First-principles data

Calculations on one NH3 molecule on free-standing monolayer h-BN with a triangular nine-atom hole (six B and three N) whose 9 rim atoms each carry one H with rev-vdW-DF2 on r2SCAN+rVV10 geometries (remark: r2SCAN+rVV10 missed its lab check on the few such cases measured; partly strain, at r2SCAN+rVV10's lattice constant) yield an energy barrier E$_{b}$ for crossing the membrane from the physisorption well of 0.22 eV.